Calculated properties

Within r2SCAN-D4//ωB97X-D3(BJ), the gas-phase dissociative electron attachment e⁻ + OSiMe3 → SiMe3 + O⁻ (parent molecule: trimethylsiloxyl radical) (remark: not checked against measurements) is found to have a 0 K thermochemical threshold energy of 3.51 eV.
Within B2GP-PLYP-D3(BJ)//ωB97X-D3(BJ), the gas-phase dissociative ionization e⁻ + GeMe2Cl2 → GeMeCl2 + CH3⁺ + 2 e⁻ (remark: not checked against measurements) is found to have a 0 K thermochemical threshold energy of 13.12 eV.
the gas-phase dissociative ionization e⁻ + InMeI → InI + CH3⁺ + 2 e⁻ was studied in ωB97M-V//ωB97X-D3(BJ) (remark: not checked against measurements), where its 0 K thermochemical threshold energy equals 10.43 eV.
Within CCSD(T)//ωB97X-D3(BJ), the gas-phase electron-impact dissociative ionization e + YF2 → YF⁺ + F + 2e (remark: not checked against measurements) is found to have a 0 K thermochemical threshold energy of 12.88 eV.
Within ωB97M-V//ωB97X-D3(BJ), the gas-phase dissociative ionization e⁻ + SiF(NMe2)2 → Si(NMe2)2⁺ + F + 2 e⁻ (remark: not checked against measurements) is found to have a 0 K thermochemical threshold energy of 12.09 eV.
Within CCSD(T)//ωB97X-D3(BJ), the gas-phase dissociative ionization e⁻ + SiF3(NEtMe) → SiF3⁺ + NEtMe + 2 e⁻ (remark: not checked against measurements) is found to have a 0 K thermochemical threshold energy of 13.66 eV.
electron-impact cracking of InBr3(CO) gas to InBr3⁺ + CO + 2e⁻ was studied in PBE0-D3(BJ)//ωB97X-D3(BJ) (remark: not checked against measurements), where its 0 K thermochemical threshold energy equals 10.33 eV.
the gas-phase ion-pair formation e⁻ + MnO → Mn⁺ + O⁻ + e⁻ was studied in PBE0-D3(BJ)//ωB97X-D3(BJ) (remark: not checked against measurements), where its 0 K thermochemical threshold energy equals 9.73 eV.
Within CCSD(T)//ωB97X-D3(BJ), the gas-phase dissociative electron attachment e⁻ + AgCl(N2) → AgCl⁻ + N2 (remark: not checked against measurements) is found to have a 0 K thermochemical threshold energy of -1.00 eV.
Within CCSD(T)//ωB97X-D3(BJ), the gas-phase dissociative ionization e⁻ + Hf(vinyl)Cl3 → Hf(vinyl)Cl2 + Cl⁺ + 2 e⁻ (remark: not checked against measurements) is found to have a 0 K thermochemical threshold energy of 18.14 eV.
the gas-phase ion-pair formation e⁻ + InMe2(NCO) → InMe(NCO)⁺ + CH3⁻ + e⁻ was studied in r2SCAN-D4//ωB97X-D3(BJ) (remark: not checked against measurements), where its 0 K thermochemical threshold energy equals 9.57 eV.
Within PBE0-D3(BJ)//ωB97X-D3(BJ), the fragmentation of an isolated MoF2(NH2) molecule into MoF2⁻ and NH2 upon electron attachment (remark: not checked against measurements; a ground state's spin is unsure) is found to have a 0 K thermochemical threshold energy of 2.32 eV.